Computed values

YPb2(0 0 1) surface (space group No. 63)
functional: r2SCAN meta-GGA
surface energy per unit area: 0.74 J/m^2

B2 AuZn(1 1 1) surface (space group No. 221)
functional: r2SCAN meta-GGA
surface energy per unit area: 1.00 J/m^2

antiperovskite Mn3CuN(1 0 0) surface (space group No. 221)
functional: r2SCAN meta-GGA
surface energy per unit area: 1.56 J/m^2

cubic antiperovskite Ba3SnO(2 1 1) surface
functional: DFT (PBE)
surface energy per unit area: 0.49 J/m^2

La3InB(2 1 0) surface (space group No. 221)
functional: r2SCAN meta-GGA
surface energy per unit area: 0.85 J/m^2

SrSn(0 1 0) surface (space group No. 63)
functional: DFT (PBE)
surface energy per unit area: 0.35 J/m^2

NiRhP(1 0 1) surface (space group No. 129), no spin
functional: r2SCAN meta-GGA
surface energy per unit area: 1.82 J/m^2

Nb4Al(1 1 0) surface (space group No. 139)
functional: r2SCAN meta-GGA
surface energy per unit area: 2.23 J/m^2

MgOsSi(1 0 2) surface (space group No. 62)
functional: r2SCAN meta-GGA
surface energy per unit area: 1.74 J/m^2

rock-salt YTe (space group Fm-3m), (100) surface
functional: DFT (PBE)
surface energy per unit area: 0.25 J/m^2

B33 HfNi(1 1 1) surface, no spin
functional: r2SCAN meta-GGA
surface energy per unit area: 1.97 J/m^2

YRu2Ge2(0 0 1) surface (space group No. 139), another cut
functional: r2SCAN meta-GGA
surface energy per unit area: 1.37 J/m^2

LiNdSeS (space group R3m), (0001) surface
functional: r2SCAN meta-GGA
surface energy per unit area: 0.32 J/m^2

Zr3Cd (space group P4/mmm), (110) surface
functional: r2SCAN meta-GGA
surface energy per unit area: 1.62 J/m^2

Cu3Au-type PtCu3(2 1 1) surface
functional: r2SCAN meta-GGA
surface energy per unit area: 1.89 J/m^2

pyrochlore Y2Ti2O7(3 3 1) surface
functional: r2SCAN meta-GGA
surface energy per unit area: 1.30 J/m^2

YRu2B2C (space group I4/mmm), (112) surface
functional: r2SCAN meta-GGA
surface energy per unit area: 1.56 J/m^2

Mn6Zn2N(1 0 1) surface (space group No. 139)
functional: r2SCAN meta-GGA
surface energy per unit area: 1.52 J/m^2